Computed values

We ran rev-vdW-DF2 on SiO adsorbed on Si-terminated tetragonal MoSi2(112) precovered with 14.5 O per nm² (1.24 nm² cell) (remark: the surface itself rearranges; the layer rearranges into a higher form than its reference, and a lower one may exist; the layer has a lower arrangement that the search missed; may include a further rebuilding of the surface) and found that its minimum adsorbate–surface O–Si distance is 1.67 Å, its shortest bond from adsorbate Si to surface Si is 2.41 Å, its minimum adsorbate–surface Si–Mo distance is 2.79 Å and its intra-adsorbate O–Si bond length is 1.69 Å. When iPrOH adsorbed on bare Si(100), with buckled dimers (p(2×2)) (molecular adsorption, coverage 0.85 nm⁻²) is calculated with r2SCAN+rVV10, the shortest O-Si bond length between adsorbate and surface is 1.86 Å, the largest change in C-O bond length on adsorption is 0.071 Å and the largest Δr(C–C) upon adsorption is -0.015 Å. We ran r2SCAN+rVV10 on EtOH adsorbed on bare Si0.5Ge0.5(100), with buckled dimers (p(2×2)) (molecular adsorption, coverage 0.82 nm⁻²) (remark: one random arrangement of the alloy) and found that its shortest O-Si bond length between adsorbate and surface is 1.90 Å, its largest change in C-O bond length on adsorption is 0.057 Å and its largest change in O-H bond length on adsorption is 0.016 Å. We ran rev-vdW-DF2 on SiH₃OC(CH₃)(CHC(CH₃)(O)) adsorbed on Si-terminated CoSi₂(111) (remark: a lower, chelated state may have been missed) and found that its minimum adsorbate–surface O–Si distance is 1.75 Å, its minimum adsorbate–surface C–Si distance is 2.00 Å, its longest carbon-carbon bond length in the adsorbate is 1.53 Å, its r_max(C–O), adsorbate-internal bonds is 1.44 Å, its intra-adsorbate O–Si bond length is 1.66 Å and its r_max(Si–H), adsorbate-internal bonds is 1.50 Å. We ran rev-vdW-DF2 on COOH adsorbed on the Si-terminated Mo₃Si(110) surface and found that its minimum adsorbate–surface O–Si distance is 1.83 Å, its minimum adsorbate–surface C–Mo distance is 2.17 Å, its minimum adsorbate–surface C–Si distance is 2.43 Å, its r_max(O–C), adsorbate-internal bonds is 1.33 Å and its intra-adsorbate O–H bond length is 0.98 Å. We ran rev-vdW-DF2 on SiI₂OC(CH₃)(CHC(CH₃)(O)) on the Si-terminated IrSi(011) surface (b < a < c) and found that its minimum adsorbate–surface O–Si distance is 1.71 Å, its minimum adsorbate–surface C–Si distance is 1.98 Å, its minimum adsorbate–surface Si–Ir distance is 2.29 Å, its minimum adsorbate–surface I–Si distance is 2.69 Å, its longest carbon-carbon bond length in the adsorbate is 1.52 Å and its r_max(C–O), adsorbate-internal bonds is 1.46 Å. We ran rev-vdW-DF2 on CH₃O adsorbed on the Si-terminated NbSi₂(101̄2) surface and found that its minimum adsorbate–surface O–Si distance is 1.73 Å, its minimum adsorbate–surface O–Nb distance is 2.24 Å, its intra-adsorbate C–H bond length is 1.10 Å and its intra-adsorbate C–O bond length is 1.44 Å. We ran r2SCAN+rVV10 on OH adsorbed on Si-CH₃-terminated a-SiO₂ (4.1 Si-CH₃ nm⁻²) (molecular adsorption, coverage 0.69 nm⁻²) (remark: one small patch, and a learned potential made the glass; at best metastable, as a reacted form is lower in r2SCAN+rVV10; a bond of the surface opens) and found that its shortest O-Si bond length between adsorbate and surface is 1.63 Å and its largest change in O-H bond length on adsorption is -0.012 Å. We ran rev-vdW-DF2 on OSiO on Si-terminated C54-TiSi₂(111) and found that its minimum adsorbate–surface O–Si distance is 1.70 Å, its minimum adsorbate–surface O–Ti distance is 2.24 Å, its shortest bond from adsorbate Si to surface Si is 2.54 Å, its minimum adsorbate–surface Si–Ti distance is 2.88 Å and its r_max(O–Si), adsorbate-internal bonds is 1.77 Å. When acetone adsorbed on bare NiSi(010), in the setting Pnma, whose b is the shortest axis (molecular adsorption, coverage 0.89 nm⁻²) is calculated with vdW-DF2 (remark: the thin slab distorts; the surface is metastable, as it has a lower form), the shortest O-Si bond length between adsorbate and surface is 1.68 Å. We ran rev-vdW-DF2 on SiO adsorbed on the Si-terminated NiSi₂(111) surface and found that its minimum adsorbate–surface O–Si distance is 1.68 Å, its minimum adsorbate–surface Si–Ni distance is 2.49 Å, its shortest bond from adsorbate Si to surface Si is 2.50 Å and its intra-adsorbate O–Si bond length is 1.73 Å. We ran rev-vdW-DF2 on acac adsorbed on Si-terminated PtSi(011) (axes b < a < c) (acac: acetylacetonate) and found that its minimum adsorbate–surface O–Si distance is 1.71 Å, its longest carbon-carbon bond length in the adsorbate is 1.49 Å and its intra-adsorbate C–O bond length is 1.33 Å.